{"compound": "Ag2HgS2", "space_group": "P21/c", "method": "HSE06", "calculated band-gap energy [eV]": 1.35}